According to PBE, YIn2AlO6 (space group R3) (+1.6% uniaxial strain along [0001]) has a CBM effective mass of 0.29 m_0.